- intermetallic NaLi2Bi (space group Immm): r2SCAN ΔEf -0.6 eV atom⁻¹
- magnesium beryllium cadmium telluride Mg2BeCd3Te6 (space group P3m1): PBEsol ΔEf -0.5 eV atom⁻¹
- Sr3P2 (tristrontium diphosphide) (space group P-3m1): LDA ΔEf -1.2 eV atom⁻¹ [measured: Sr3P2 (phase not stated): formation enthalpy -152 kcal/mol (298 K)]
- chromium carbide Cr3C (space group Immm): PBEsol ΔEf 0.0 eV atom⁻¹
- Y3RuAl3Sn2 (space group P-62m): optB88-vdW (remark: doubtful: it includes the strain energy of another functional's geometry) ΔEf -0.7 eV atom⁻¹
- barium strontium magnesium arsenide BaSr2Mg2As4 (space group C2/m): PBEsol ΔEf -1.0 eV atom⁻¹
- calcium zinc copper oxide Ca4ZnCuO6 (space group C2/m): r2SCAN ΔEf -2.5 eV atom⁻¹
- ordered In1.5Ga0.5Te3 (space group R3): HSE06 ΔEf -0.3 eV atom⁻¹
- MgCd2HgSSe3 (space group Pm): LDA+SOC (remark: doubtful: it includes the strain energy of another functional's geometry) ΔEf -0.6 eV atom⁻¹
- intermetallic ScZrZn (space group P4/nmm): r2SCAN+D3(BJ)-ATM ΔEf -0.2 eV atom⁻¹
- intermetallic AgPdIn2Bi2 (space group F222): rev-vdW-DF2 ΔEf -0.1 eV atom⁻¹
- Y3Mg2Al (space group P4/mmm): rev-vdW-DF2 ΔEf -0.2 eV atom⁻¹
- Zn4Te3Se (space group Cm): MACE-MPA-0 (machine-learned potential) ΔEf -0.4 eV atom⁻¹
- titanium palladium germanide TiPdGe (space group P-62m): PBEsol ΔEf -0.8 eV atom⁻¹
- intermetallic CaMg2Ag2 (space group I4/mmm): AM05 ΔEf -0.2 eV atom⁻¹
- intermetallic Ni5Pt3Al2 (space group Pm): PET-OMat-S (machine-learned potential) ΔEf -0.4 eV atom⁻¹
- intermetallic TiNiAl2 (space group P4/mmm): PBEsol ΔEf -0.6 eV atom⁻¹
- NbIrAgAl (space group F-43m): PBEsol ΔEf -0.3 eV atom⁻¹
- Rb2NaInBr4 (space group P2/m): MACE-MPA-0 (machine-learned potential) ΔEf -1.5 eV atom⁻¹
- ordered K0.5Rb0.5MgAs (space group P4mm): LDA ΔEf -0.7 eV atom⁻¹
- zinc zirconium nitride ZnZr3N4 (space group I4/mmm): MACE-MPA-0 (machine-learned potential) ΔEf -1.3 eV atom⁻¹
- Sc2Se2Te (space group Immm): PBEsol ΔEf -1.5 eV atom⁻¹
- Te4Bi3AsSe2 (space group Cm): PET-OMat-S+D3(BJ) (machine-learned potential) ΔEf -0.2 eV atom⁻¹
- Hf2ZrS3Se3 (space group P3m1): SG4 (remark: doubtful: it includes the strain energy of another functional's geometry) ΔEf -1.4 eV atom⁻¹